With PBEsol, we obtain for the (11-20) surface of CdPb [R-3m] (8.5 Å film) a surface energy of 0.48 J m-2.
With PBEsol, we obtain for the (010) surface of Mo3Al [Immm] (4.4 Å film) a surface energy of 2.61 J m-2.
Calculations on the (001) surface of MgTiO3 [C2/m] (6.4 Å film) with PBEsol yield a surface energy of 0.57 J m-2.
Calculations on the (001) surface plane of RuCu2 intermetallic [I4/mmm] (slab thickness = 17.5 Å) with PBE yield a surface energy of 1.62 J m-2.
With WC, we obtain for the (110) surface plane of HfTi2Fe intermetallic [P4/mmm] (slab thickness = 8.4 Å) (remark: doubtful: it includes the strain energy of another functional's geometry) a surface energy of 1.89 J m-2.
Calculations on the (11-20) surface plane of NiCuAl intermetallic [P3m1] (slab thickness = 5.3 Å) with PBE (remark: doubtful: it includes the strain energy of another functional's geometry) yield a surface energy of 1.44 J m-2.
Calculations on the (010) surface plane of zirconium ruthenium tungsten silicide Zr3RuW2Si3 [Amm2] (slab thickness = 6.1 Å) with PET-OMat-S (machine-learned potential) yield a surface energy of 2.47 J m-2.
Calculations on the (001) surface of ZrOS [P213] (11.3 Å film) with LDA yield a surface energy of 1.74 J m-2.